Calculated properties

1. BaMnF5 (P212121): r2SCAN+U site moments (Mn) 3.27 μB
2. Mg2 Ni9 Zr1 (R3̄m, rhombohedral): r²SCAN site moments (Zr) -0.09 μB